Computed values

At the PET-OMAD-S (machine-learned potential) level, InScN2 (I-42d) shows a lowest optical phonon at the zone centre (negative if imaginary) of 128.9 cm⁻¹.

At the HSE06@PBE level, CdZnS2 (P3m1) (+2% (0001) biaxial strain, out-of-plane dimension fixed) shows a calculated smallest direct gap of 2.355 eV.